Q: What does r2SCAN meta-GGA give for CdI2-type HfS2 (-2% [0001] uniaxial strain)?
A: The average electron effective mass is 0.60 m0.

Q: What does MGGAC give for Mg2HfZrN4 (P2/m) (+1% biaxial strain in the (001) plane) (remark: doubtful)?
A: The average electron effective mass is 0.39 m0.

Q: What does MGGAC give for Be2Mg3Se2Te3 (R3m) (remark: doubtful)?
A: The average electron effective mass is 0.31 m0.

Task: estimate the MS2 result for SbNO (I212121) (uniaxially strained by -4.5% along [001], zero transverse strain).
Answer: average electron effective mass 0.44 m0

Task: estimate the r2SCAN meta-GGA result for LaMoN3 (P21/m).
Answer: average electron effective mass 1.03 m0

Task: estimate the HSE06 hybrid DFT result for Ag3AsS4 (Pmn21) (+2% (100) biaxial strain).
Answer: average electron effective mass 0.21 m0

Task: estimate the GLLB-SC result for KRb3Li4Te4 (I4mm) (-1.5% (001) biaxial strain).
Answer: average electron effective mass 0.29 m0

Task: estimate the HSE06 hybrid DFT result for Be2Zn3S3Te2 (R3m) (+3.6% shear, axes [0001] and [1-100]).
Answer: average electron effective mass 0.23 m0